Calculated properties

the Bethe-Salpeter equation (on r²SCAN's bands) gives Rb₃AuC₄ [R-3m] a binding energy of the lowest singlet exciton by the Bethe-Salpeter equation of 1.587 eV, a height of the first bright exciton above the lowest singlet of 515 meV, a total oscillator strength of the first bright exciton of 3.29 per nm³, a best-polarised oscillator strength of the first bright exciton of 9.9 per nm³ and a height of the lowest singlet exciton above the lowest triplet of 405.5 meV.
optB86b-vdW gives La₂Y₂GeH₂TeS₂ [R3m] a volume of 21.3 Å³/atom.
HSE06 hybrid DFT predicts that Li₂HgGeSe₄ [Pmn2₁] has a calculated band gap of 2.05 eV. Experimentally, it has a band gap of 2.27 eV (orthorhombic).
r2SCAN meta-GGA gives Hf₁₁Ge₅O₃₂ [P-4] a formation energy of -3.18 eV/atom.
r2SCAN meta-GGA predicts that LaLuWO₆ [P2₁] has a net magnetic moment of 0.00 μB/atom.
HSEsol gives K2WS4 [Pnma] a formation energy of -1.01 eV/atom.
r²SCAN+rVV10 predicts that LiCrO₃F [P6₃mc] has a formation energy of -2.13 eV/atom.
DFT (PBE) predicts that NaMnTiCl₇ [R3] has a volume of 37.0 Å³/atom.